At the HSE06 on r²SCAN geometries level, a Zn atom (neighbours O at 1.94, 2.02, 2.03, 2.06 and 2.29 Å; nearest metal Zn at 2.97 Å; 2.92 Å from the defect) at interstitial H (charge +1; as a hydroxyl; nearest metals Zn at 2.3 Å, Zn at 2.5 Å, In at 2.7 Å, In at 2.7 Å and In at 2.7 Å) in amorphous In-Zn oxide (In:Zn = 1:2) (remark: such values missed their lab check; a learned potential made the glass; the sign means little, as η is near 1) shows a zinc-67 quadrupolar coupling C_Q of -12.9 MHz and an electric-field-gradient (EFG) asymmetry η of 0.97. At the r²SCAN level, a Zn atom (bonded to 4 O; 3.41 Å from the defect) at an O vacancy (charge +2; the missing O was bonded to 2 In and 2 Zn; nearest metals Zn at 2.0 Å, In at 2.4 Å, Zn at 2.6 Å, In at 2.9 Å and Zn at 3.3 Å) in indium zinc oxide (amorphous, 1 In per 5 Zn) (remark: such values missed their lab check; a learned potential made the glass) shows a zinc-67 quadrupolar coupling C_Q of 22.2 MHz and an electric-field-gradient (EFG) asymmetry η of 0.49. At the HSE06 on r²SCAN geometries level, a Zn atom (bonded to 3 O; to 4 O without the defect; 2.96 Å from the defect) at interstitial H (charge -1; as a hydroxyl; nearest metals Ga at 2.4 Å, Zn at 2.5 Å, Zn at 2.5 Å, Zn at 2.7 Å and Zn at 2.7 Å) in gallium zinc oxide (amorphous, 1 Ga per 2 Zn) (remark: such values missed their lab check; a learned potential made the glass; metals trap two of the electrons, and in HSE06 such forms are almost never as stable as charge +1; includes a lasting rearrangement of the glass) shows a zinc-67 quadrupolar coupling C_Q of 60.0 MHz.